With GGA-PBE, we obtain for Al1 B1 In2 N4 [Pm] a density of 5.556 g/cm³, a mean distance to the nearest neighbour of 1.800 Å, a lattice constant a of 5.332 Å, a lattice constant b of 3.290 Å, a lattice constant c of 5.512 Å and a β of the conventional cell of 91.34 °.
With MACE-MPA-0 (machine-learned potential), we obtain for C1 Ge2 Pb1 [R3m] a lowest optical phonon at the zone centre (negative if imaginary) of 62.60 cm⁻¹.
Calculations on Al2GaP3 [Cc] (+1.5% biaxial strain in the (001) plane) with r2SCAN+D3(BJ) yield a calculated band gap of 1.83 eV.
Calculations on Co1 Te3 Zn2 [Imm2] (on the lattice of MnZn2Te3) with GGA-PBE yield a density of states within about 0.2 eV of the Fermi level of 0.273 states/eV per atom, a spin polarisation near the Fermi level of -18.99 % and a largest spin moment on one atom of 2.148 μB.
With GGA-PBE, we obtain for TiNbCo4 [F-43m] (+1.5% biaxial strain in the (001) plane, other dimensions held) a magnetic moment of 0.28 μB/atom.
With GGA-PBE, we obtain for As3 B1 Ga2 [P3m1] (+1% biaxial strain in the (0001) plane) (remark: without LO-TO splitting) a highest zone-center phonon of 605 cm-1.
Calculations on Al2 As6 Ga3 In1 [C2] (+1.8% shear strain between [001] and [010]) with HSE06@PBE yield a calculated band gap of 1.12 eV.
Calculations on Ge3 Ni2 Pt2 Si1 [Pm] (+2.25% shear strain between [001] and [010]) with GGA-PBEsol yield a mean distance to the nearest neighbour of 2.375 Å, a shortest distance from Ni to its first shell of neighbours of 2.337 Å and a longest distance from Ni to its first shell of neighbours of 3.053 Å.